{"compound": "interstitial H near the interface of monoclinic ZrO2(001) on amorphous SiO2", "system": "1.5 Å into the amorphous SiO2 from interface 1, bonded to 1 O at charge +1, bonded to 1 Si at charge -1", "method": "DFT (r2SCAN)", "remark": "one site in one model; one charge is only metastable; includes a wider rearrangement of the stack; the H stays a proton, with its electrons on the stack's own atoms; not converged with the cell's size; its depth differs with its charge; the same calculation in HSE06 missed its lab check", "trap level E_t(+1/0) above E_V of monoclinic ZrO2 [eV]": 4.45}